First-principles data

Sb$_{2}$YZr (R$\bar{3}$m) by PBEsol (remark: without LO-TO splitting) -> top zone-centre optical mode 204 1/cm
BrHSTl$_{2}$ (P4mm) by HSE06 -> theoretical direct band gap 2.337 eV, direction-averaged hole mass m$_{h}$ (harmonic mean) 0.410 m₀
ordered Hg$_{0.5}$Zn$_{0.5}$S$_{0.5}$Te$_{0.5}$ (I2$_{1}$2$_{1}$2$_{1}$), under uniaxial strain of +0.75% in the [001] direction by r²SCAN -> lattice parameter a 5.907 Å, lattice constant b 5.972 Å, lattice parameter c 12.22 Å, density 6.558 g/cm³, mean nearest-neighbor separation 2.496 Å, shortest center-to-vertex distance in the S coordination polyhedron 2.347 Å
AuKO$_{2}$ (C2/m) by PBEsol (remark: without LO-TO splitting) -> top zone-centre optical mode 586 1/cm
Au$_{2}$Rb$_{2}$Se$_{4}$Th (C2/m) by r²SCAN -> density 6.883 g/cm³, mean nearest-neighbor separation 2.818 Å, lattice parameter a 16.21 Å, lattice constant b 4.360 Å, lattice parameter c 8.097 Å, conventional unit cell angle β 110.2 degrees
C$_{2}$NbTa$_{2}$W (P3m1) by LDA (VWN) -> electronic density of states near the Fermi level (within about 0.2 eV) 0.329 states/eV per atom
ordered In$_{0.2}$Al$_{0.8}$N (R$\bar{3}$m), (0001) biaxial strain, ε = +1.6% by r²SCAN (remark: without LO-TO splitting) -> top zone-centre optical mode 792 1/cm
HfZr2TiO8 (I-42m), -1% biaxial strain in the (001) plane by HSE06 -> lattice parameter a 4.971 Å, lattice parameter c 10.48 Å, density 6.886 g/cm³, mean nearest-neighbor separation 1.962 Å, shortest center-to-vertex distance in the Hf coordination polyhedron 2.168 Å, longest Hf–neighbour distance in the first coordination sphere 2.196 Å
AlPd$_{2}$ (C2/m) by PET-OMAD-S (machine-learned potential) (remark: without LO-TO splitting) -> top zone-centre optical mode 391 1/cm
CsNa2RhCl6 (R-3), at 2 GPa by PBEsol -> lowest ω$_{opt}$(Γ) (< 0 if imaginary) 50.87 1/cm, one-third of the trace of the high-frequency dielectric tensor 3.060, orientationally averaged refractive index in the long-wavelength limit 1.749, refractive index difference n$_{e}$ − n$_{o}$ -0.066
Br$_{3}$ClCuRb$_{2}$ (Amm2), keeping the Rb$_{2}$AgBr$_{3}$Cl lattice by HSE06 (remark: without LO-TO splitting) -> top zone-centre optical mode 274 1/cm
ZrTe (P-6m2) by LDA -> lowest ω$_{opt}$(Γ) (< 0 if imaginary) 212.5 1/cm